Mg2Sn3O8 [C2/m] was studied in BLYP (remark: doubtful), where its harmonic average of the effective mass of holes over crystal directions equals 2.252 m_e.